Calculated properties

- slab model of the antipolar orthorhombic Pbca Hf0.5Zr0.5O2 (100) surface (free-standing, 8 cation layers), hkl relative to a 10.0 Å × 5.2 Å × 5.1 Å cell, alternating Hf and Zr cation planes, unpassivated: HSE06 on r²SCAN+rVV10 geometries (remark: not checked against measurements) specific surface energy (mean of both faces) 1.84 J/m², excess energy over the monoclinic bulk crystal (space group P21/c) 436.4 meV per cation, parent bulk phase energy with the monoclinic (P21/c) bulk set to zero 55.4 meV per cation, magnitude of the vacuum potential step across the slab 0.00 eV
- free-standing (112) slab of tetragonal (P42/nmc) HfO2 with 8 cation layers, hkl for a 3.6 × 3.6 × 5.2 Å cell, 1 O_ads (peroxo) per 36 Å² cell per side: r²SCAN+rVV10 (remark: not checked against measurements) specific surface energy (mean of both faces, relative to the crystal and free O2 at 0 K) 1.78 J/m², energy measured from the monoclinic (P21/c) bulk and a reservoir of free O2 at 0 K 632.6 meV per cation, parent bulk phase energy with the monoclinic (P21/c) bulk set to zero 127.8 meV per cation, E_ads per O bound as peroxide (vs. bare film + O2, negative if favorable) -0.699 eV, magnitude of the vacuum potential step across the slab 1.06 eV, change in ionization potential relative to the bare film (from the bulk VBM, averaged over both surfaces) 1.82 eV
- isolated slab with 8 metal-atom layers built from bulk non-polar Pbcn ZrO2 in the (101) orientation, indices for (a, b, c) = (5.0, 5.6, 5.2) Å, 3 H2O(ads) per 41 Å² on each side: r²SCAN+rVV10 (remark: this method missed its lab check; the Pbcn crystal isn't quite a minimum) specific surface energy (mean of both faces, relative to the crystal and free H2O at 0 K) -0.14 J/m²